- (100) surface of HfF₄ with one extra HfF₄ unit, ligand transfer F* + Hhfac → hfac* + HF, which hands hfac to the added Hf atom (originally bonded to 6 F), lateral cell area of 1.52 nm²: HSE06-D3(BJ)//r2SCAN+rVV10 (remark: not checked against measurements) energy of the most strongly bound state found (relative to the separated reactants) -1.22 eV
- α-AlF3(01-12) at its sixfold site, ligand transfer F* + Hhfac → hfac* + HF, which hands hfac to a top Al atom (originally bonded to 6 F), 1.92 nm² cell: rev-vdW-DF2//r2SCAN+rVV10 (remark: not checked against measurements) energy of the most strongly bound state found (relative to the separated reactants) -2.20 eV, reaction energy (from the most strongly bound state found to the separated products) 1.45 eV
- F-covered monoclinic ZrO₂(1̄11), 18.0 F atoms/nm², ligand transfer F* + AlCl(CH3)2 → Cl* + AlF(CH3)2, which hands Cl to a top Zr atom (originally bonded to 5 F and 3 O; already with 2 Cl in place of as many F), lateral cell area of 1.33 nm²: ωB97M-V//r2SCAN+rVV10 (remark: not checked against measurements; the starting surface has a lower form; the surface is metastable, as it has a lower form) energy of the most strongly bound state found (relative to the separated reactants) -1.92 eV
- fluorinated α-Al₂O₃(0001) with 10.2 F/nm², ligand transfer F* + BCl3 → Cl* + BFCl2, which hands Cl to a top Al atom (originally bonded to 2 O and 2 F), lateral cell area of 1.37 nm²: ωB97M-V//r2SCAN+rVV10 (remark: not checked against measurements; the starting site has a lower form) energy of the most strongly bound state found (relative to the separated reactants) -0.95 eV, reaction energy (from the most strongly bound state found to the separated products) 0.51 eV
- F-covered monoclinic HfO₂(1̄11), 18.3 F atoms/nm², ligand transfer F* + AlCl(CH3)2 → Cl* + AlF(CH3)2, which hands Cl to a top Hf atom (originally bonded to 5 F and 3 O; already with 1 Cl in place of as many F), lateral cell area of 1.31 nm²: RPBE//r2SCAN+rVV10 (remark: not checked against measurements; the starting surface has a lower form; the surface is metastable, as it has a lower form) energy of the most strongly bound state found (relative to the separated reactants) -0.29 eV
- fluorinated wurtzite ZnO(101̄0) with 11.9 F/nm², ligand transfer F* + ZrCl4 → Cl* + ZrFCl3, which hands Cl to a top Zn atom (originally bonded to 4 F and 1 O), lateral cell area of 1.34 nm²: r2SCAN+rVV10 (remark: not checked against measurements; the surface is metastable, as it has a lower form) energy of the most strongly bound state found (relative to the separated reactants) -2.87 eV, reaction energy (from the most strongly bound state found to the separated products) 2.10 eV
- InF₃(011̄2) slab, ligand transfer F* + AlCl3 → Cl* + AlFCl2, which hands Cl to a top In atom (originally bonded to 6 F), lateral cell area of 1.17 nm²: RPBE//r2SCAN+rVV10 (remark: not checked against measurements) energy of the most strongly bound state found (relative to the separated reactants) -1.68 eV, reaction energy (from the most strongly bound state found to the separated products) 1.25 eV
- fluorinated β-Ga₂O₃ (010) surface with an F coverage of 11.6 nm⁻², ligand transfer F* + SiBr4 → Br* + SiFBr3, which hands Br to a top Ga atom (originally bonded to 3 F and 2 O), lateral cell area of 1.37 nm²: HSE06-D3(BJ)//r2SCAN+rVV10 (remark: not checked against measurements; the surface is metastable, as it has a lower form) energy of the most strongly bound state found (relative to the separated reactants) -2.00 eV, reaction energy (from the most strongly bound state found to the separated products) 0.80 eV
- β-phase ZrF₄(100) with a single added ZrF₄ unit, ligand transfer F* + BCl3 → Cl* + BFCl2, which hands Cl to the added Zr atom (originally bonded to 6 F), lateral cell area of 1.54 nm²: RPBE//r2SCAN+rVV10 (remark: not checked against measurements) energy of the most strongly bound state found (relative to the separated reactants) 0.15 eV, reaction energy (from the most strongly bound state found to the separated products) -0.32 eV